Computed values

- gas-phase reaction TiCl2(OH)2 → TiCl(OH)2 + Cl: ωB97M-V//PBE0-D3(BJ) bond dissociation enthalpy at 298 K 377.0 kJ/mol, Gibbs energy of reaction at 298 K and 1 bar 336 kJ/mol, Gibbs energy of reaction at 500 K and 1 bar 307 kJ/mol, Gibbs energy of reaction at 700 K and 1 bar 279 kJ/mol
- AlN(0001) with θ(NH2) = 0.75 and θ(NH3) = 0.25 per top-layer Al atom, reaction N-H* + RuCp2 → N-Ru(C5H5)* + CpH (RuCp2 = bis(cyclopentadienyl)ruthenium), surface cell area 1.00 nm², p = 10 Pa: transition-state theory on r2SCAN+rVV10 (remark: this method missed its lab check on sticking probabilities; the polar slab has an unscreened field) Arrhenius activation energy of the reaction from the adsorbed state (250 °C) 3.46 eV, log10 of the prefactor of the reaction from the adsorbed state in s⁻¹ (250 °C) 12.8, log10 of the rate constant of the reaction from the adsorbed state in s⁻¹ (250 °C) -20.5, log10 of the reverse rate constant in s⁻¹ (250 °C) 12.7, log10 of the reaction probability per collision (250 °C) -32.4
- neutral B atom interacting with a neutral Mo atom in vacuum, lowest electronic state found, relative to the separated-atom limit: scalar-relativistic MP2 (remark: not checked against measurements) interaction energy (1.5 Å apart) -0.911 eV, interaction energy (1.6 Å apart) -1.692 eV
- amorphous Al2O3 with 7.2 OH per 100 Å² of surface, bis(tert-butylimido)bis(dimethylamido)molybdenum adsorbed, slab cell with a surface area of 2.22 nm²: transition-state theory on rev-vdW-DF2//r2SCAN+rVV10 (remark: not checked against measurements; includes a surface proton's move; one patch of a glass that a learned potential made; the slab has a lower form) Arrhenius activation energy of molecular desorption (250 °C) 1.25 eV, log10 of the rate constant of molecular desorption in s⁻¹ (150 °C) 9.7, log10 of the rate constant of molecular desorption in s⁻¹ (250 °C) 12.6
- GeH4 adsorbed on β-Si3N4(0001) with 6.0 F and 6.0 NH per nm², coverage 0.67 per nm², intact: HSE06-D3//r2SCAN+rVV10 (remark: not checked against measurements) adsorption energy (negative if bound) -0.32 eV
- amorphous In-Ga oxide (In:Ga = 1:5), O atom (bonded to 3 Ga at 1.87 to 1.98 Å), defect-free, quenched sample 2: r2SCAN with semicore states (remark: such values missed their lab check; a learned potential made the glass) quadrupole coupling C_Q of ¹⁷O 4.72 MHz
- amorphous In-Ga-Zn oxide (In:Ga:Zn = 4:1:1), In atom (bonded to 5 O; 3.59 Å from the defect) at an O vacancy holding two H (charge +2; as one H on metal and a hydroxyl; the missing O was bonded to 4 In; nearest metals In at 2.1 Å, In at 2.2 Å, In at 2.3 Å, In at 2.7 Å and In at 3.6 Å): HSE06 on r2SCAN geometries (remark: such values missed their lab check, which had only other elements; a learned potential made the glass; includes a lasting rearrangement of the glass) quadrupole coupling C_Q of ¹¹⁵In 213 MHz
- wurtzite AlN with Gd on 33.3% of the cation sites, (0001) film at -3% biaxial strain, one quasi-random Al32Gd16N48 cell, uniform polarization reversal through the layered hexagonal structure: HSE06 on r2SCAN+rVV10 geometries (remark: not checked against measurements) switching barrier 452.9 meV per formula unit